Compound & System & Functional & Remark & s-orbital spin population in the atom's PAW sphere [electrons] & p-projected spin density integrated over the atomic PAW sphere [electrons] & on-site d spin population (PAW sphere) [electrons] \\
\hline
reduced-density amorphous InGaZnO$_4$ (ρ = 4.75 g cm⁻³) & In atom (neighbours O at 2.05, 2.07, 2.09 and 2.10 Å; nearest metal Ga at 3.17 Å; 4.37 Å from the defect) at an O vacancy (charge +1; the missing O was bonded to 1 In and 2 Ga; nearest metals In at 1.7 Å, Ga at 1.8 Å, Ga at 2.3 Å, Ga at 3.2 Å and Ga at 3.6 Å) & LAK on r2SCAN geometries & a learned potential made the glass; this form is never the stable one in HSE06 & 0.002 & 0.001 & 0.000 \\